At the DD-PBE0 on HSE06 geometries level, C on O's site next to interstitial K in α-quartz SiO2 (P3221) (charge +1, spin 1, about C1 symmetry, nucleus: Si with 4 O at 1.61 to 1.62 Å, 4.32 Å from the atom with the most spin) (remark: the isotropic part lacks core polarization) shows an isotropic ²⁹Si hyperfine parameter A$_{iso}$ of -3.41 MHz and an A$_{dip}$(²⁹Si) (A∥ = A$_{iso}$ + 2A_dip) of -0.43 MHz.
At the r²SCAN on r²SCAN+rVV10 geometries level, a C atom (in C4H11O3Ti; bonded to 3 H and C; one of 2 alike) of the adsorbed product of the step O-Ti(OEt)3* + H2O → O-Ti(OH)(OEt)2* + EtOH (earlier: Ti(OEt)4 monomer binds at O-H and loses OEt as EtOH) on hydroxylated anatase TiO$_{2}$ (001) facet with 4.7 singly coordinated OH groups per nm² (coverage 0.78 per nm²) (remark: the real surface's full reconstruction is left out; the product may have lower forms) shows a C Bader charge (ground state) of 0.12 e, a Bader charge of C with the core hole (hole charge included) of -1.07 e, a number of electrons gained by the adsorbate on core-hole formation from Bader analysis, which overestimates the charge transfer of 0.12 and a range of initial-state C 1s core-level shifts among like atoms (max − min) of 0.20 eV.
According to HSE06 at r²SCAN's lattice, the complex formed by an O self-interstitial and the H interstitial (O$_\text{i}$–H$_\text{i}$) in cubic yttrium oxide (charge +1, C1 symmetry) (remark: the structure may be metastable in r2SCAN) has a H-O bond distance at the defect site of 0.982 Å, a H···O distance from the defect H atom to the nearest acceptor it points toward of 1.893 Å and a bond length r(O–O) in the defect center of 1.448 Å.
According to LAK on r²SCAN geometries, an O atom (bonded to 1 In and 3 Zn; 3.34 Å from the defect) at an O vacancy holding two H (charge 0; as two H on metals; the missing O was bonded to 4 Zn; nearest metals Zn at 1.7 Å, Zn at 2.0 Å, Zn at 2.5 Å, Zn at 3.1 Å and Zn at 3.4 Å) in amorphous In-Zn oxide (In:Zn = 1:3) (remark: such values missed their lab check; a learned potential made the glass; includes a lasting rearrangement of the glass) has an electric quadrupole coupling constant C_Q of the O-17 nucleus of 3.04 MHz.
According to HSE06 on r²SCAN geometries, an O atom (bonded to 4 In; 3.26 Å from the defect) at interstitial H (charge +1; as a hydroxyl; nearest metals In at 2.5 Å, In at 2.6 Å, In at 2.8 Å, Ga at 2.9 Å and In at 3.0 Å) in In-Ga-O in the amorphous phase (In:Ga at. ratio 2:1) (remark: such values missed their lab check; a learned potential made the glass; includes a lasting rearrangement of the glass) has an electric quadrupole coupling constant C_Q of the O-17 nucleus of 1.39 MHz.
At the r²SCAN+rVV10//rev-vdW-DF2 level, the elementary step CHCHCH* + * → C$_{2}$H$_{2}$* + CH* on Pt(111) (remark: not checked against measurements) shows a reaction energy at infinite separation of the adsorbed species of -0.55 eV.
At the HSE06 level, the complex formed by the C interstitial and Pt at a substitutional site (C$_\text{i}$–Pt$_\text{Si}$) in diamond cubic silicon (Fd$\bar{3}$m, No. 227) (net spin 1 μB at charge +1 and 0 μB at charge 0, in a metastable form at charge 0) (remark: the same atoms are lower as another defect; a lower electronic state was found; such energies were too low in their lab check) shows a photon energy of vertical emission on electron capture at charge +1, if radiative of 0.64 eV, a vertical optical ionization energy, electron to the conduction band, initial charge state 0 of 0.82 eV, a vertical emission energy for radiative capture of a hole by the defect in charge state 0 of 0.32 eV and an E$_{opt}$ (vertical), hole photoionization to the valence band from charge +1 of 0.50 eV.
According to DD-r²SCAN, the complex formed by Si-site Sc and C-site O (Sc$_\text{Si}$–O$_\text{C}$) in 4H-silicon carbide (P6$_{3}$mc, No. 186) (in its lowest form at each charge) (remark: not checked against measurements) has a relaxation volume of the defect with charge 0 of 9.9 Å3, a biaxial strain coefficient of the formation energy, (001) plane, tensile strain positive, charge state q = 0 of -306 meV/%, a rate of change of the formation energy with uniaxial-stress tensile strain along [100], q = 0, lowest value over orientations of -188 meV/% and a highest slope of formation energy vs. tensile strain among defect orientations, uniaxial stress along [100], charge 0 of -66 meV/%.
At the PBEsol on HSE06 geometries level, Al on Zr's site next to Ta on Zr's site in monoclinic ZrO2 (P21/c) (charge -1, spin 1/2, about C1 symmetry, nucleus: Zr with 7 O at 2.06 to 2.34 Å, 3.24 Å from the atom with the most spin) (remark: hardly checked against measurements for such a metal; the isotropic part lacks core polarization) shows a b(⁹¹Zr) (axial hf coupling, A∥ = a + 2b) of 3.44 MHz.
At the optB88-vdW//rev-vdW-DF2 level, the surface reaction Ta(CH$_{3}$)$_{3}$Cl$_{2}$_ad → Ta(CH$_{2}$)(CH$_{3}$)$_{2}$Cl$_{2}$_ad + H_ad on Si-terminated TaSi$_{2}$(10$\bar{1}$2) in the presence of 6.5 coadsorbed I per nm² (1.53 nm² cell) (remark: the same calculation in rev-vdW-DF2 missed its lab check on clean surfaces' barriers; the surface itself rearranges; the layer rearranges into a higher form than its reference, and a lower one may exist; the search may have missed a lower arrangement of the layer) shows an apparent activation energy relative to the gas-phase reactant of 1.83 eV.
According to PBEsol, Ir randomly substituted for Al in aluminum (Al) (Fm$\bar{3}$m, No. 225) (2.9 per 100 lattice sites) has a N(E$_{F}$) of 0.39 states/(eV atom).
At the HSE06 level, the complex formed by O-site N and O-site N (N$_\text{O}$–N$_\text{O}$) in A-lanthanum oxide (charge +1, spin 1/2, on the O site with 6 La at a mean 2.73 Å and the O site with 4 La at a mean 2.39 Å, about Cs symmetry, nucleus: La with 6 O at 2.33 to 2.86 Å and 2 N at 2.50 to 2.94 Å, 2.94 Å from the atom with the most spin) (remark: this charge is never the stable one; the isotropic part lacks core polarization) shows an isotropic part of the ¹³⁹La hyperfine tensor of 21.5 MHz and an anisotropic ¹³⁹La hyperfine coupling constant b (A∥ = a + 2b) of 14.7 MHz.
According to LC-ωPBE-D3(BJ)/SMD//B3LYP-D4, the aqueous cleavage of the In-O bond of In(OH)2(H2O)-OSn(OH)3 (a cluster model of an oxide of In, Ga, Zn or Sn, such as IGZO or ITO) by OH⁻ (3 further explicit waters, etchant at 1 mol/L, hydrolysis) (remark: this method missed its lab check; includes the metal's uptake of water; the metal may hold too few waters; forms with a further bridge, which can be much lower, were left out) has a ΔG(TS) relative to separated reactants (In–O bond breaking, H transfer, 25 °C) of -82.6 kJ mol⁻¹.
According to PBEsol, Nb_4 cluster on monolayer MoSe$_{2}$ (unreacted with the surface) (remark: the same calculation in r2SCAN+rVV10 missed its lab check) has a relative energy of the upright or heaped isomer with respect to the flat-lying isomer of -0.60 eV.
According to r²SCAN+rVV10//rev-vdW-DF2, AlH$_{3}$(N(CH$_{3}$)$_{3}$) on CoAl(110) (Al/Co termination) pre-covered by 3.3 CH$_{2}$CHCH$_{2}$ per nm² (0.91 nm² cell) (remark: the same calculation in rev-vdW-DF2 missed its lab check on clean surfaces; it may split as it lands; the slab's lower magnetic state isn't used) has a ΔE$_{ads}$ relative to the clean surface (positive = weaker adsorption) of 0.60 eV.
At the r²SCAN+rVV10 level, the ligand transfer F* + SiFCl3 → Cl* + SiF2Cl2, which hands Cl to a top Al atom (originally bonded to 3 O and 3 F) on fluorinated α-Al$_{2}$O$_{3}$ (0001) surface with an F coverage of 15.3 nm⁻² (1.37 nm² cell) (remark: not checked against measurements; a surface atom is also pulled from its site) shows an energy of the adsorbed product state with respect to the separated reactants of 1.85 eV.
According to r2SCAN, Ga on Zr's site in ZrSi2 (Cmcm) (remark: not checked against measurements) has a defect formation energy of dissolved Ga, chemical potentials fixed by bulk Ga and bulk Zr of 4.57 eV.
At the rev-vdW-DF2 level, Ni(tmeda)Cl adsorbed on Ni/Si-terminated NiSi(010) (axes b < a < c) (tmeda: tetramethylethylenediamine) (remark: this method missed its lab check) shows a ΔE$_{form}$, energy zero set by solid Ni and CH$_{4}$, NH$_{3}$, HCl and H$_{2}$ gases of 2.76 eV.
At the r²SCAN on r²SCAN+rVV10 geometries level, a surface Ta atom (bonded to 10 Ta, and to 2 Cl of the adsorbate; level with the adsorbate-free surface's top heavy atom) beside reacted WCl5 (split into ClW (on Ta) and 4 × Cl (on Ta)) on bare Ta(110) (coverage 0.81 per nm²) (remark: other products may be lower) shows a Ta Bader charge (ground state) of 0.29 e and a Bader charge of Ta with the core hole (hole charge included) of -0.40 e.
At the harmonic transition-state theory on optB88-vdW//rev-vdW-DF2 level, the Langmuir–Hinshelwood step H$_{2}$O$_{2}$* + O* → OOH* + OH* on the (110) surface of Mo precovered with 10.7 O per nm² (1.12 nm² cell) (remark: the same calculation in rev-vdW-DF2 missed its lab check on clean surfaces' barriers; a bond is so stretched that an adsorbate may be little more than its pieces; a pose with a barely broken bond is lower; includes a transfer of charge that depends on the cell, and is probably overstated; an adsorbed state may be short-lived; the layer has a lower arrangement that the search missed; the layer rearranges into a higher form than its reference, and a lower one may exist; only an estimate, as no saddle converged) shows a log₁₀(k_−1/s⁻¹), reverse step, per site with θ = 1 for each reacting adsorbate, T = 300 °C of 2.8.
At the harmonic transition-state theory on rev-vdW-DF2 level, the reaction ScCp2Cl* → Sc(cyclo[CCHCHCHCH])CpCl* + H* on Sc/Si-terminated ScSi(010) (axes c < a < b) (remark: this method missed its lab check on barriers) shows a log₁₀ of the forward rate constant k$_{f}$ (s⁻¹) at 200 °C of 7.9, a log₁₀ of the forward rate constant k$_{f}$ (s⁻¹) at 300 °C of 8.8, a log₁₀ of the forward rate constant k$_{f}$ (s⁻¹) at 400 °C of 9.5, a log₁₀(k_−1/s⁻¹), reverse step, per site with θ = 1 for each reacting adsorbate, T = 300 °C of 3.1 and a log10 of the reactive uptake coefficient per gas-surface collision at T = 300 °C of 0.0.
According to rev-vdW-DF2, C at a subsurface interstitial site of FM Ni(111) (2.1 C atoms/nm², most stable site up to 2.15 Å deep) has a maximal displacement magnitude among host atoms of 0.21 Å and a lattice distortion energy of the host of 0.49 eV.
According to ωB97X-D3(BJ), the transition state of the gas-phase protolysis Si(CH3)3(N(CH3)2) + CH3SH → Si(CH3)2(N(CH3)2)(SCH3) + CH4 (singlet path) has a d(H–C) of the forming bond of 1.28 Å and a Mayer bond order between the bond-forming H and C atoms of 0.48.
According to HSE06 on r²SCAN geometries, a Zn atom (bonded to 4 O; to 5 O without the defect; 2.22 Å from the defect) at an O vacancy holding one H (charge +1; as H on metal; the missing O was bonded to 4 Zn; nearest metals Zn at 1.7 Å, Zn at 2.0 Å, Zn at 2.2 Å, Zn at 2.7 Å and Zn at 3.2 Å) in Ga-Zn-O in the amorphous phase (Ga:Zn at. ratio 1:2) (remark: such values missed their lab check; a learned potential made the glass) has a ⁶⁷Zn NMR quadrupolar coupling parameter C_Q of 42.8 MHz.
At the ωB97M-V/SMD//B3LYP-D4 level, the second transition state in the aqueous cleavage of the Si-O bond of Si(OH)3-OAs(OH)2 (a cluster model of arsenic-doped oxide) by water (helped by NH3) (3 further explicit waters, etchant at 1 mol/L, associative path; at this point: Si-O breaks) shows a Wiberg bond index of the Si–O bond to the leaving group of 0.30, an intrinsic atomic orbital (IAO) charge on the Si center of 1.86 e and an IAO charge q(O) of the leaving atom of -0.97 e.
At the r²SCAN+rVV10 level, the removal of one surface atom as Rh(g) on initially clean Rh(100) after adsorption of 0.9 F atoms per nm² (1.15 nm² cell) (remark: not checked against measurements; an upper bound; its electronic state is in doubt) shows a ΔE$_{rem}$ (minimum over sites found, any ligands supplied by the surface) of 6.32 eV.
At the ωB97M-V//r²SCAN+rVV10 level, the ligand transfer F* + AlCl(CH3)2 → CH3* + AlFCl(CH3), which hands CH3 to a top La atom (originally bonded to 9 F; already with 1 CH3 in place of as many F) on LaF$_{3}$(0001) surface (1.33 nm² cell) (remark: not checked against measurements; the ligand ends on another atom) shows an overall reaction energy, separated reactants to separated products of 0.97 eV and an E$_{des}$ of the gaseous product of 1.23 eV.
According to r²SCAN+rVV10//rev-vdW-DF2, Ru(cod)(CO)3 adsorbed on Ru(0001) precovered with 7.5 NH per nm² (1.59 nm² cell, cod: 1,5-cyclooctadiene) (remark: the same calculation in rev-vdW-DF2 missed its lab check on clean surfaces; it may split as it lands; a ligand is bound by another atom than usual; the layer has a lower arrangement that the search missed) has a ΔE$_{ads}$ relative to the clean surface (positive = weaker adsorption) of 0.89 eV.
According to HSE06, Sn on Hf's site next to interstitial H in monoclinic HfO2 (P21/c) (net spin 0 μB at charge +1 and 1 μB at charge 0) (remark: one charge is never the lowest (negative U); the host also self-traps holes; such barriers missed their lab check, and real ones can be far lower) has a classical hole capture barrier at charge 0 from the configuration coordinate diagram of 2.10 eV and a Marcus barrier for hole capture in charge state 0 of 2.07 eV.
According to HSE06, the complex formed by the H interstitial and Ge-site Sn (H$_\text{i}$–Sn$_\text{Ge}$) in zincblende Si$_{0.5}$Ge$_{0.5}$ (an ordered alloy, charge 0, spin 1/2, about C3v symmetry, nucleus: Sn with 4 Si at 2.55 to 2.85 Å, part of the defect and with the most spin) (remark: this charge is never the stable one; sensitive to the k-mesh; rough, as it's sensitive to the k-mesh; the isotropic part lacks core polarization) has an a$_{iso}$(¹¹⁹Sn) of -1505 MHz and an A$_{dip}$(¹¹⁹Sn) (A∥ = A$_{iso}$ + 2A_dip) of -261 MHz.
According to ωB97X-D3(BJ), the gas-phase ligand-exchange TS for Ni(CH$_{3}$)Cl + Al(CH$_{3}$)$_{3}$ → Ni(CH$_{3}$)$_{2}$ + Al(CH$_{3}$)$_{2}$Cl (triplet path, step 2 of 2) has a Ni–Cl separation for the bond that undergoes scission in the reaction of 4.05 Å, a nickel-chlorine bond order from Mayer analysis for the bond that the reaction breaks of 0.00, an Al–C separation for the bond that undergoes scission in the reaction of 2.50 Å, an aluminum-carbon bond order from Mayer analysis for the bond that the reaction breaks of 0.30, a nickel–carbon distance for the bond that the reaction forms of 1.97 Å and a Ni-C MBO (bond formed on reaction) of 0.91.
According to HSE06 on r²SCAN geometries, a Zn atom (bonded to 4 O; 2.51 Å from the defect) at interstitial H (charge -1; as a hydroxyl; nearest metals Zn at 2.4 Å, Zn at 2.5 Å, In at 2.7 Å, In at 3.0 Å and Zn at 3.1 Å) in amorphous In-Ga-Zn oxide (In:Ga:Zn = 5:1:3) (remark: such values missed their lab check; a learned potential made the glass; it may ionize in a larger cell; metals trap two of the electrons, and in HSE06 such forms are almost never as stable as charge +1) has a ⁶⁷Zn NMR quadrupolar coupling parameter C_Q of 27.2 MHz.